## In2Si2O7 (C2/m), W substituting for Si, 1 in 6
DFT (LDA) results
remark: doubtful: it includes the strain energy of another functional's geometry
substitution energy: 5.33 eV

## K4H3F (Pm-3m)
hybrid DFT (HSE06) results
calculated widest gap near the Fermi level: 4.571 eV
calculated gap between filled and empty levels: 4.571 eV